Computed values

orthorhombic Al<sub>5</sub>Zn<sub>2</sub>Ca (space group Immm) by r2SCAN -> heat of formation -0.16 eV per atom
orthorhombic Ag<sub>3</sub>ClF<sub>2</sub> (space group Pmmn) by r2SCAN -> heat of formation -0.98 eV per atom
BaZn2Bi2 (space group Pnma) by r²SCAN+rVV10 -> heat of formation -0.49 eV per atom
Ba4PbTeBr2 (space group P2/m) by r²SCAN+rVV10 -> heat of formation -1.71 eV per atom